First-principles data

An Y-on-Sr substitution (16-fold site) in rhombohedral Ga9Sr5 (No. 166) (site fraction 1/10) was studied in r2SCAN meta-GGA, where its unit cell dimension a equals 5.748 Å, its cell parameter along the c axis equals 34.38 Å, its average distance from the dopant site to its 16 nearest neighbors equals 3.337 Å and its per-atom volume change ΔV/V_0 equals -1.769 %.

Within r²SCAN+D3(BJ), Zr2Ta2Se7S (Pm) (close pair) (remark: doubtful: the cell, or its vacuum, may be too small for this result) is found to have an E(pair) − E(isolated defects) of 0.011 eV.

A (101)-oriented surface of tetragonal PtTe (No. 131) (6.8 Å thick layer) was studied in HISS+SOC, where its WF equals 5.36 eV.

Within DFT (PBEsol), the (100) surface of VAu3 (P4/nmm) (6.2 Å film) is found to have a specific surface energy of 1.39 J/m^2.

Within DFT (PBEsol), a (101)-oriented surface of tetragonal Al5Cu (No. 123) (5.4 Å thick layer) is found to have a WF of 4.23 eV.

Within DFT (PBEsol), a Ti-on-Nb substitution in tetragonal Co5Nb4Sb5 (No. 82) (site fraction 1/8) is found to have a unit cell dimension a of 9.215 Å, a cell parameter along the c axis of 5.876 Å, an average distance from the dopant site to its 4 nearest neighbors of 2.508 Å and a per-atom volume change ΔV/V_0 of -0.191 %.

Si substituting for As (site 3 of 6) in In2Al5As6Sb (R3m) (16.7% Si) was studied in HSE06 hybrid DFT (remark: doubtful: the moment doesn't fit the electron count, so bands are partly filled on this k-mesh), where its calculated highest occupied to lowest unoccupied eigenvalue gap equals 0.000 eV, its net spin magnetization integrated over the cell equals 0.556 Bohr magnetons and its maximum spin magnetic moment on a single atom equals 0.139 Bohr magnetons.

Within vdW-DF2, a (100)-oriented surface of tetragonal NiRb2Cl5 (No. 107) (17.6 Å thick layer) (remark: doubtful: it includes the strain energy of another functional's geometry) is found to have a specific surface energy of 0.22 J/m^2.